Computed values

the monoclinic In2Ge2O7(010)/trigonal Mg4Ta2O9(0001) interface was studied in r2SCAN+rVV10, where its work per unit area to separate the interface into two free surfaces equals 1.71 J/m^2, its shortest interfacial contact distance equals 1.90 Å and its interface dipole Δ equals 1.73 eV.
the cubic CoSi2(111)/trigonal Ta2C(01-11) interface was studied in r2SCAN+rVV10, where its work per unit area to separate the interface into two free surfaces equals 3.33 J/m^2, its shortest interfacial contact distance equals 2.02 Å and its contact potential V_c equals 0.62 eV.
Within r2SCAN+rVV10, the orthorhombic La3TaO7(110)/monoclinic PbTi3O7(001) interface is found to have a work per unit area to separate the interface into two free surfaces of 2.56 J/m^2, a shortest interfacial contact distance of 1.76 Å and an interface dipole Δ of -3.07 eV.
Within r2SCAN+rVV10, the tetragonal Ti2N(110)/MAX-phase Ti2AlN(10-10) interface is found to have a work per unit area to separate the interface into two free surfaces of 2.83 J/m^2, a shortest interfacial contact distance of 2.21 Å and a contact potential V_c of -0.37 eV.
Sn(100) on a Sn-terminated CaSnO3(010) substrate was studied in r2SCAN+rVV10 (remark: this method failed a lab check: a work of adhesion's change between two substrates), where its reversible work per unit area to separate the interface into two free surfaces equals 1.06 J/m^2, its effective work of adhesion min(W_sep, 2γ_metal) equals 1.06 J/m^2 and its Young contact angle θ_Y equals 39 deg.
the trigonal Ti2O(0001)/rhombohedral YOF(0001) interface was studied in r2SCAN+rVV10 (remark: this method failed a lab check: work of separation), where its work per unit area to separate the interface into two free surfaces equals 0.98 J/m^2.
Ima2 Sr2In2O5(100) on P-43n Ag3PO4(100) was studied in r2SCAN+rVV10, where its work per unit area to separate the interface into two free surfaces equals 1.68 J/m^2, its shortest interfacial contact distance equals 2.01 Å and its interface dipole Δ equals -0.32 eV.
Within r2SCAN+rVV10, the orthorhombic GeSe(100)/rhombohedral Ga2O3(10-11) interface is found to have a work per unit area to separate the interface into two free surfaces of 0.51 J/m^2, a shortest interfacial contact distance of 1.95 Å and an interface dipole Δ of -0.44 eV.
the tetragonal InGaAs2(100) [zincblende (110)]/tetragonal ZnGa2Te4(100) interface was studied in r2SCAN+rVV10, where its work per unit area to separate the interface into two free surfaces equals 0.41 J/m^2, its shortest interfacial contact distance equals 2.59 Å and its interface dipole Δ equals -0.14 eV.
Within r2SCAN+rVV10, the orthorhombic MgSiN2(010)/tetragonal BaWO4(101) interface is found to have a work per unit area to separate the interface into two free surfaces of 0.90 J/m^2, a shortest interfacial contact distance of 1.74 Å and an interface dipole Δ of 2.24 eV.
Re(0001) on a Ca-terminated CaSnO3(010) substrate was studied in r2SCAN+rVV10 (remark: this method failed a lab check: a work of adhesion's change between two substrates), where its reversible work per unit area to separate the interface into two free surfaces equals 1.22 J/m^2, its effective work of adhesion min(W_sep, 2γ_metal) equals 1.22 J/m^2 and its Young contact angle θ_Y equals 128 deg.
the hexagonal Zr3Al3C5(0001)/hexagonal BN(0001) interface was studied in r2SCAN+rVV10 (remark: this method failed a lab check: work of separation), where its work per unit area to separate the interface into two free surfaces equals 0.38 J/m^2.
Within r2SCAN+rVV10, the orthorhombic SrBi2Ta2O9(100)/tetragonal Sr3Ti2O7(001) interface is found to have a work per unit area to separate the interface into two free surfaces of 1.51 J/m^2, a shortest interfacial contact distance of 2.17 Å and an interface dipole Δ of 3.21 eV.
Within r2SCAN+rVV10, the tetragonal CuInS2(110)/cubic LaAlO3(110) interface is found to have a work per unit area to separate the interface into two free surfaces of 1.28 J/m^2, a shortest interfacial contact distance of 2.26 Å and an interface dipole Δ of 0.75 eV.
Within r2SCAN+rVV10, the α-Bi2Ti4O11(100)/rhombohedral SnSb2Te4(0001) interface is found to have a work per unit area to separate the interface into two free surfaces of 0.17 J/m^2, a shortest interfacial contact distance of 3.09 Å and an interface dipole Δ of 0.08 eV.
Within r2SCAN+rVV10, Fm-3m Au(100) on P42/ncm AuBr(001) (remark: this method failed a lab check: work of separation) is found to have a work per unit area to separate the interface into two free surfaces of 0.46 J/m^2.
the hexagonal WSe2(0001)/orthorhombic Au2O3(100) interface was studied in r2SCAN+rVV10, where its work per unit area to separate the interface into two free surfaces equals 0.47 J/m^2, its shortest interfacial contact distance equals 2.97 Å and its interface dipole Δ equals -1.08 eV.
Within r2SCAN+rVV10, the cubic RbI(100)/monoclinic HfZrO4(001) [ferroelectric hafnia (100)] interface is found to have a work per unit area to separate the interface into two free surfaces of 0.44 J/m^2, a shortest interfacial contact distance of 2.99 Å and an interface dipole Δ of -1.53 eV.
Pt3Sn(111) on Mg2SiO4(100) (olivine structure) was studied in r2SCAN+rVV10 (remark: this method failed a lab check: a work of adhesion's change between two substrates), where its reversible work per unit area to separate the interface into two free surfaces equals 1.14 J/m^2, its effective work of adhesion min(W_sep, 2γ_metal) equals 1.14 J/m^2 and its Young contact angle θ_Y equals 109 deg.
Within r2SCAN+rVV10, Fm-3m GeTe(100) on F-43m CdSe(110) is found to have a work per unit area to separate the interface into two free surfaces of 0.46 J/m^2, a shortest interfacial contact distance of 2.75 Å and an interface dipole Δ of -0.37 eV.
Within r2SCAN+rVV10, the cubic InAs(110)/hexagonal MoTe2(0001) interface is found to have a work per unit area to separate the interface into two free surfaces of 0.27 J/m^2, a shortest interfacial contact distance of 3.51 Å and an interface dipole Δ of 0.13 eV.
Within r2SCAN+rVV10, Ag(001) on a N-terminated Ta2N(11−21) substrate is found to have a reversible work per unit area to separate the interface into two free surfaces of 1.58 J/m^2, an effective work of adhesion min(W_sep, 2γ_metal) of 1.58 J/m^2, a Young contact angle θ_Y of 77 deg and an interface spacing of 1.78 Å.
Li(110) on an Al-terminated Ti2AlC(0001) substrate was studied in r2SCAN+rVV10, where its reversible work per unit area to separate the interface into two free surfaces equals 1.68 J/m^2, its effective work of adhesion min(W_sep, 2γ_metal) equals 1.10 J/m^2, its Young contact angle θ_Y equals 0 deg and its interface spacing equals 2.15 Å.
Within r2SCAN+rVV10, the tetragonal BaAl2Te4(100)/tetragonal InGaSb2(100) [zincblende (110)] interface is found to have a work per unit area to separate the interface into two free surfaces of 0.22 J/m^2, a shortest interfacial contact distance of 2.88 Å and an interface dipole Δ of -0.44 eV.